DFT results

## orthorhombic PtNi4CuAl4 (Amm2)
BEEF-vdW results
remark: doubtful: it includes the strain energy of another functional's geometry
formation energy: -0.57 eV/atom

## monoclinic Ba2YInAg2S2Se4 (C2/m)
MACE-MPA-0 (machine-learned potential) results
formation energy: -1.26 eV/atom

## monoclinic Co2Ni2CuRu2 (Pm)
GGA-PBEsol results
formation energy: 0.18 eV/atom

## trigonal BiB2O4F (P3_2)
AM05 results
remark: doubtful: it includes the strain energy of another functional's geometry
formation energy: -2.24 eV/atom

## tetragonal Ag2CuSnTe4 (I-42m)
r²SCAN results
formation energy: -0.14 eV/atom

## monoclinic CsTlCu2Ti2Se6 (Pm)
r²SCAN results
formation energy: -1.01 eV/atom

## monoclinic MgZrTiO5 (C2/m)
r²SCAN results
formation energy: -3.42 eV/atom

## cubic CuIr3In8 (Pm-3m)
PET-MAD-S 1.6 (machine-learned potential) results
formation energy: -0.23 eV/atom

## orthorhombic In2AlAs3 (C222_1)
PET-OMAD-S (machine-learned potential) results
formation energy: -0.27 eV/atom

## tetragonal NbFeNiGa (I-4m2)
r²SCAN results
formation energy: -0.14 eV/atom

## tetragonal Y2ScGe2 (P4/mbm)
r2SCAN+SOC results
remark: doubtful: it includes the strain energy of another functional's geometry
formation energy: -0.95 eV/atom

## cubic Ti4Ni3Ag5Al4 (P-43m)
r2SCAN+rVV10 results
formation energy: -0.23 eV/atom